Computed values

[PET-MAD-S 1.6 (machine-learned potential)] Nb6PtGa intermetallic in I4/mmm, no. 139, (100)-oriented surface, 11.9 Å thick film: surface energy = 2.18 J/m2
[LDA] strontium bismuth oxide SrBi2O4 in C2/m, no. 12, As(O) defect (site 3 of 4), 1 out of 16: net spin moment of the cell = 1 μB, largest spin moment on one atom = 0.312 μB
[HSE06] Fe13Co3 intermetallic in P4/mmm, no. 123: density of states within about 0.4 eV of the Fermi level = 0.408 states/eV per atom, spin polarisation near the Fermi level = -47.99 %, largest spin moment on one atom = 3.089 μB
[PBEsol] CeRh2B2C(100) surface in I4/mmm, no. 139, 5.7 Å thick film (remark: doubtful: the average over energy may be far from the value at the Fermi level itself, and can even change the other way): density of states within about 0.2 eV of the Fermi level = 1.764 states/eV per atom